Simulation summary

## EuBiSb (Cmcm)
r²SCAN+rVV10 results
net moment: 0.00 μB/atom

## Y₃AgZn (Cmcm)
DFT (r2SCAN) results
net moment: 0.00 μB/atom

## Ta₆WFe₅ (Cmmm)
DFT (r2SCAN) results
net moment: 0.37 μB/atom

## Be2Am2SiO7 (P-421m)
DFT (r2SCAN) results
net moment: 0.00 μB/atom

## VMnAs (Amm2)
DFT (r2SCAN) results
net moment: 0.07 μB/atom

## HfVRh₄Zn₂ (P4/mmm)
DFT (r2SCAN) results
net moment: 0.11 μB/atom

## C10H8Br2Cl2CuN2 (P21/c)
r²SCAN+rVV10 results
net moment: 0.00 μB/atom

## Ca9Al4 (I4/m)
DFT (r2SCAN) results
net moment: 0.00 μB/atom

## Hf₆VIr₅ (Cmmm)
DFT (r2SCAN) results
net moment: 0.00 μB/atom

## SrCo₂P₄ (I4/mmm)
DFT (r2SCAN) results
net moment: 0.10 μB/atom

## EuNiF₅ (C2/c)
r²SCAN+U results
net moment: 0.00 μB/atom

## Y₁₀Si₃Sb₃ (P6̄2m)
DFT (r2SCAN) results
net moment: 0.00 μB/atom

## CaNiPt3B (Cmmm)
DFT (r2SCAN) results
net moment: 0.00 μB/atom

## K₂LaCdF₈ (Pmmm)
DFT (r2SCAN) results
net moment: 0.08 μB/atom

## CsCuIBr₆ (P1)
r²SCAN+rVV10 results
net moment: 0.00 μB/atom

## SrFe₂P₄ (I4/mmm)
DFT (r2SCAN) results
net moment: 0.00 μB/atom

## Ag2Cr3NbS8 (C2)
DFT (r2SCAN) results
net moment: 0.64 μB/atom

## Mn₄InGaC₂ (P6̄m2)
DFT (r2SCAN) results
net moment: 0.00 μB/atom

## Zr₃Co₈Ir (R3m)
DFT (r2SCAN) results
net moment: 0.91 μB/atom

## Cs2PuF6 (P-3m1)
r²SCAN+U results
net moment: 0.44 μB/atom

## Y₈PdAg₂ (C2/m)
DFT (r2SCAN) results
net moment: 0.11 μB/atom

## KLuFeO₃ (Cmcm)
r²SCAN+U results
net moment: 0.00 μB/atom

## K₂U₂TiTe₆ (C2/m)
r²SCAN+rVV10 results
net moment: 0.55 μB/atom

## CdVF₆ (P1̄)
r²SCAN+U results
net moment: 0.12 μB/atom

## Co₃Ni₁₂Al (P4/mmm)
DFT (r2SCAN) results
net moment: 0.85 μB/atom

## LuCo₄B₄ (P4₂/nmc)
DFT (r2SCAN) results
net moment: 0.00 μB/atom

## Zr2Co2Al (Immm)
DFT (r2SCAN) results
net moment: 0.00 μB/atom

## MnFe2Rh9 (P4/mmm)
DFT (r2SCAN) results
net moment: 0.41 μB/atom

## Ni₈Au (I4/mmm)
DFT (r2SCAN) results
net moment: 0.65 μB/atom

## La6InSi2 (Immm)
DFT (r2SCAN) results
net moment: 0.08 μB/atom

## TlCrRuO₆ (P312)
DFT (r2SCAN) results
net moment: 0.00 μB/atom

## Fe₈Ge (I4/mmm)
DFT (r2SCAN) results
net moment: 2.36 μB/atom